Computed values

* Ti2FeRh in P4/mmm: r²SCAN shear modulus 77.2 GPa, Young's modulus 202 GPa, Poisson ratio 0.31, density 7.55 g/cm³, hydrostatic bulk modulus 174 GPa, universal anisotropy index 0.06
* NdPdZn in P-62m: r²SCAN shear modulus 27.9 GPa, Young's modulus 75.6 GPa, Poisson ratio 0.36, density 8.39 g/cm³, hydrostatic bulk modulus 87.1 GPa, universal anisotropy index 0.23